When CdGa2SnP4 (I-42m) is calculated with r2SCAN+rVV10, the net spin moment is 0.0 μ_B/atom.